Computed values

Calculations on Ag1 In1 La2 (P4/mmm) with r2SCAN yield a principal EFG component V_zz at the La site of -3.29 ×10²¹ V/m², a lanthanum electric field gradient (EFG) asymmetry parameter of 0.00, a La quadrupolar coupling magnitude of 16.4 MHz, a La NQR frequency ν_NQR (highest line) of 3.51 MHz, a principal EFG component V_zz at the Ag site of 1.63 ×10²¹ V/m² and a silver electric field gradient (EFG) asymmetry parameter of 0.00.
Calculations on Bi2 F1 La2 O1 S4 (P-4m2) with r2SCAN yield a principal EFG component V_zz at the F site of 0.77 ×10²¹ V/m² and a fluorine electric field gradient (EFG) asymmetry parameter of 0.00.
With r2SCAN+rVV10, we obtain for SrCu2Sb2O4Se2 (I4/mmm) a principal EFG component V_zz at the Sr site of -11.8 ×10²¹ V/m², a strontium electric field gradient (EFG) asymmetry parameter of 0.00, a Sr quadrupolar coupling magnitude of 87.2 MHz, a Sr NQR frequency ν_NQR (highest line) of 14.5 MHz, a principal EFG component V_zz at the Cu site of 3.05 ×10²¹ V/m² and a copper electric field gradient (EFG) asymmetry parameter of 0.00.
Calculations on Ga2 Ir1 Ti5 (I4/mmm) with r2SCAN yield a principal EFG component V_zz at the Ga site of -1.03 ×10²¹ V/m², a gallium electric field gradient (EFG) asymmetry parameter of 0.01, a Ga quadrupolar coupling magnitude of 4.26 MHz and a Ga NQR frequency ν_NQR (highest line) of 2.13 MHz.
Calculations on V2WRu9 (R3m) with r2SCAN yield a principal EFG component V_zz at the W site of -2.44 ×10²¹ V/m² and a tungsten electric field gradient (EFG) asymmetry parameter of 0.00.
With r2SCAN, we obtain for Al4 S7 Sr1 (Pmn21) a principal EFG component V_zz at the Sr site of -2.52 ×10²¹ V/m², a strontium electric field gradient (EFG) asymmetry parameter of 0.33, a Sr quadrupolar coupling magnitude of 18.6 MHz and a Sr NQR frequency ν_NQR (highest line) of 3.07 MHz.
Calculations on K1 O5 Sr2 U1 (Immm) with r2SCAN+U yield a principal EFG component V_zz at the K site of 2.29 ×10²¹ V/m², a potassium electric field gradient (EFG) asymmetry parameter of 0.16, a K quadrupolar coupling magnitude of 3.34 MHz, a K NQR frequency ν_NQR (highest line) of 1.68 MHz, a principal EFG component V_zz at the Sr site of 6.67 ×10²¹ V/m² and a strontium electric field gradient (EFG) asymmetry parameter of 0.44.
With r2SCAN+rVV10, we obtain for Br3 La6 Pd1 Ru2 (C2/m) a principal EFG component V_zz at the Ru site of -7.35 ×10²¹ V/m², a ruthenium electric field gradient (EFG) asymmetry parameter of 0.80, a Ru quadrupolar coupling magnitude of 81.8 MHz and a Ru NQR frequency ν_NQR (highest line) of 22.4 MHz.
With r2SCAN, we obtain for B4 Mg1 Ti1 (P6/mmm) a principal EFG component V_zz at the Mg site of 0.11 ×10²¹ V/m², a magnesium electric field gradient (EFG) asymmetry parameter of 0.00, a Mg quadrupolar coupling magnitude of 0.549 MHz, a Mg NQR frequency ν_NQR (highest line) of 0.165 MHz, a principal EFG component V_zz at the Ti site of 2.65 ×10²¹ V/m² and a titanium electric field gradient (EFG) asymmetry parameter of 0.00.
With r2SCAN+rVV10, we obtain for C8H20BiCuI5N (P-1) a principal EFG component V_zz at the N site of 0.139 ×10²¹ V/m², a nitrogen electric field gradient (EFG) asymmetry parameter of 0.51, a N quadrupolar coupling magnitude of 0.069 MHz, a N NQR frequency ν_NQR (highest line) of 0.060 MHz, a principal EFG component V_zz at the Bi site of -16.0 ×10²¹ V/m² and a bismuth electric field gradient (EFG) asymmetry parameter of 0.48.
Calculations on In4 Rh1 Y5 (P4/mmm) with r2SCAN yield a principal EFG component V_zz at the Rh site of 1.90 ×10²¹ V/m² and a rhodium electric field gradient (EFG) asymmetry parameter of 0.00.
Calculations on Au3 La2 Zn6 (P-62m) with r2SCAN yield a principal EFG component V_zz at the La site of 1.78 ×10²¹ V/m², a lanthanum electric field gradient (EFG) asymmetry parameter of 0.00, a La quadrupolar coupling magnitude of 8.85 MHz and a La NQR frequency ν_NQR (highest line) of 1.90 MHz.
Calculations on Mo1 O6 Sc1 Sr2 (P-1) with r2SCAN+U yield a principal EFG component V_zz at the Sr site of -2.56 ×10²¹ V/m², a strontium electric field gradient (EFG) asymmetry parameter of 0.48, a Sr quadrupolar coupling magnitude of 18.9 MHz, a Sr NQR frequency ν_NQR (highest line) of 3.09 MHz, a principal EFG component V_zz at the Sc site of 1.75 ×10²¹ V/m² and a scandium electric field gradient (EFG) asymmetry parameter of 0.43.
Calculations on Au1 C2 Sb1 Y4 (P-6m2) with r2SCAN yield a principal EFG component V_zz at the C site of 0.45 ×10²¹ V/m², a carbon electric field gradient (EFG) asymmetry parameter of 0.00, a principal EFG component V_zz at the Sb site of -34.4 ×10²¹ V/m², an antimony electric field gradient (EFG) asymmetry parameter of 0.00, a Sb quadrupolar coupling magnitude of 452 MHz and a Sb NQR frequency ν_NQR (highest line) of 136 MHz.
Calculations on Cs2 Cu2 Se4 Zr1 (C222) with r2SCAN+rVV10 yield a principal EFG component V_zz at the Cs site of -5.13 ×10²¹ V/m², a cesium electric field gradient (EFG) asymmetry parameter of 0.01, a Cs quadrupolar coupling magnitude of 0.425 MHz, a Cs NQR frequency ν_NQR (highest line) of 0.091 MHz, a principal EFG component V_zz at the Zr site of 4.57 ×10²¹ V/m² and a zirconium electric field gradient (EFG) asymmetry parameter of 0.04.
Calculations on Cs1 K1 S3 V1 (C2/m) with r2SCAN+rVV10 yield a principal EFG component V_zz at the Cs site of 1.81 ×10²¹ V/m², a cesium electric field gradient (EFG) asymmetry parameter of 0.31, a Cs quadrupolar coupling magnitude of 0.150 MHz, a Cs NQR frequency ν_NQR (highest line) of 0.032 MHz, a principal EFG component V_zz at the K site of -0.94 ×10²¹ V/m² and a potassium electric field gradient (EFG) asymmetry parameter of 0.24.
Calculations on Fe1 Ge2 Y6 (P-62m) with r2SCAN yield a principal EFG component V_zz at the Fe site of -0.15 ×10²¹ V/m², an iron electric field gradient (EFG) asymmetry parameter of 0.00, a principal EFG component V_zz at the Ge site of 1.97 ×10²¹ V/m², a germanium electric field gradient (EFG) asymmetry parameter of 0.00, a Ge quadrupolar coupling magnitude of 9.34 MHz and a Ge NQR frequency ν_NQR (highest line) of 1.56 MHz.
With r2SCAN+rVV10, we obtain for As6 Si2 Sr5 (Pbam) a principal EFG component V_zz at the Si site of -2.25 ×10²¹ V/m² and a silicon electric field gradient (EFG) asymmetry parameter of 0.33.
With r2SCAN, we obtain for Hf6 Ir1 Sb2 (P-62m) a principal EFG component V_zz at the Sb site of -1.69 ×10²¹ V/m², an antimony electric field gradient (EFG) asymmetry parameter of 0.00, a Sb quadrupolar coupling magnitude of 22.2 MHz and a Sb NQR frequency ν_NQR (highest line) of 6.65 MHz.
Calculations on RbY5Se8 (C2/m) with r2SCAN+rVV10 yield a principal EFG component V_zz at the Rb site of -3.36 ×10²¹ V/m², a rubidium electric field gradient (EFG) asymmetry parameter of 0.72, a Rb quadrupolar coupling magnitude of 10.8 MHz and a Rb NQR frequency ν_NQR (highest line) of 5.87 MHz.
With r2SCAN, we obtain for Ni9Ga2Te (P4/mmm) a principal EFG component V_zz at the Ga site of -0.26 ×10²¹ V/m², a gallium electric field gradient (EFG) asymmetry parameter of 0.00, a Ga quadrupolar coupling magnitude of 1.06 MHz, a Ga NQR frequency ν_NQR (highest line) of 0.531 MHz, a principal EFG component V_zz at the Te site of 10.3 ×10²¹ V/m² and a tellurium electric field gradient (EFG) asymmetry parameter of 0.00.
Calculations on F6 Mn1 Sn2 (C2/c) with r2SCAN+U yield a principal EFG component V_zz at the Mn site of -3.27 ×10²¹ V/m², a manganese electric field gradient (EFG) asymmetry parameter of 0.86, a Mn quadrupolar coupling magnitude of 26.1 MHz, a Mn NQR frequency ν_NQR (highest line) of 7.06 MHz, a principal EFG component V_zz at the Sn site of -25.1 ×10²¹ V/m² and a tin electric field gradient (EFG) asymmetry parameter of 0.17.
With r2SCAN, we obtain for C1 Ru2 Y2 Zn2 (C2/m) a principal EFG component V_zz at the Zn site of -3.59 ×10²¹ V/m², a zinc electric field gradient (EFG) asymmetry parameter of 0.28, a Zn quadrupolar coupling magnitude of 10.6 MHz, a Zn NQR frequency ν_NQR (highest line) of 3.13 MHz, a principal EFG component V_zz at the C site of -2.93 ×10²¹ V/m² and a carbon electric field gradient (EFG) asymmetry parameter of 0.37.
Calculations on Co1 Ir3 Ni2 (C2/m) with r2SCAN yield a principal EFG component V_zz at the Co site of -4.72 ×10²¹ V/m², a cobalt electric field gradient (EFG) asymmetry parameter of 0.47, a Co quadrupolar coupling magnitude of 47.9 MHz, a Co NQR frequency ν_NQR (highest line) of 10.0 MHz, a principal EFG component V_zz at the Ni site of 0.76 ×10²¹ V/m² and a nickel electric field gradient (EFG) asymmetry parameter of 0.91.
With r2SCAN+rVV10, we obtain for Ac3 K3 Pu1 Se8 (R-3m) a principal EFG component V_zz at the K site of -0.85 ×10²¹ V/m², a potassium electric field gradient (EFG) asymmetry parameter of 0.51, a K quadrupolar coupling magnitude of 1.23 MHz, a K NQR frequency ν_NQR (highest line) of 0.643 MHz, a principal EFG component V_zz at the Ac site of 15.5 ×10²¹ V/m² and an actinium electric field gradient (EFG) asymmetry parameter of 0.35.
Calculations on Ac1 O1 P1 Tc1 (P4/nmm) with r2SCAN yield a principal EFG component V_zz at the P site of 0.00 ×10²¹ V/m², a principal EFG component V_zz at the O site of 1.01 ×10²¹ V/m², an oxygen electric field gradient (EFG) asymmetry parameter of 0.00, an O quadrupolar coupling magnitude of 0.627 MHz and an O NQR frequency ν_NQR (highest line) of 0.188 MHz.
With r2SCAN, we obtain for Cd2 K1 O10 P3 (P21/m) a principal EFG component V_zz at the K site of 1.29 ×10²¹ V/m², a potassium electric field gradient (EFG) asymmetry parameter of 0.15, a K quadrupolar coupling magnitude of 1.88 MHz, a K NQR frequency ν_NQR (highest line) of 0.945 MHz, a principal EFG component V_zz at the Cd site of 4.75 ×10²¹ V/m² and a cadmium electric field gradient (EFG) asymmetry parameter of 0.99.
Calculations on Ag2 Br6 Mn1 Na1 (R3) with r2SCAN+U+rVV10 yield a principal EFG component V_zz at the Na site of 0.10 ×10²¹ V/m², a sodium electric field gradient (EFG) asymmetry parameter of 0.03, a Na quadrupolar coupling magnitude of 0.254 MHz, a Na NQR frequency ν_NQR (highest line) of 0.127 MHz, a principal EFG component V_zz at the Mn site of 0.07 ×10²¹ V/m² and a manganese electric field gradient (EFG) asymmetry parameter of 0.35.
Calculations on As4 Ir1 La2 Pd3 (P-4m2) with r2SCAN yield a principal EFG component V_zz at the La site of 2.47 ×10²¹ V/m², a lanthanum electric field gradient (EFG) asymmetry parameter of 0.69, a La quadrupolar coupling magnitude of 12.3 MHz and a La NQR frequency ν_NQR (highest line) of 2.51 MHz.
With r2SCAN+rVV10, we obtain for Ce1 Ge1 Rb1 S4 (P21/m) a principal EFG component V_zz at the Rb site of 2.56 ×10²¹ V/m², a rubidium electric field gradient (EFG) asymmetry parameter of 0.34, a Rb quadrupolar coupling magnitude of 8.26 MHz, a Rb NQR frequency ν_NQR (highest line) of 4.21 MHz, a principal EFG component V_zz at the Ge site of -2.57 ×10²¹ V/m² and a germanium electric field gradient (EFG) asymmetry parameter of 0.27.
Calculations on C2 Fe1 N2 S2 (C2/m) with r2SCAN+rVV10 yield a principal EFG component V_zz at the Fe site of 21.1 ×10²¹ V/m², an iron electric field gradient (EFG) asymmetry parameter of 0.66, a principal EFG component V_zz at the C site of -2.99 ×10²¹ V/m², a carbon electric field gradient (EFG) asymmetry parameter of 0.32, a principal EFG component V_zz at the N site of -3.41 ×10²¹ V/m² and a nitrogen electric field gradient (EFG) asymmetry parameter of 0.14.
With r2SCAN, we obtain for Ag4 Ca3 Sc1 (P4/mmm) a principal EFG component V_zz at the Sc site of 1.39 ×10²¹ V/m², a scandium electric field gradient (EFG) asymmetry parameter of 0.00, a Sc quadrupolar coupling magnitude of 7.38 MHz and a Sc NQR frequency ν_NQR (highest line) of 1.58 MHz.